Computed values

Q: What does B2GP-PLYP-D3(BJ)//ωB97X-D3(BJ) give for the gas-phase dissociative ionization e⁻ + Ir(EtCp)(cod) → Ir(cod)⁺ + EtCp + 2 e⁻ (cod: 1,5-cyclooctadiene) (remark: not checked against measurements)?
A: The thermochemical threshold energy at 0 K is 11.08 eV.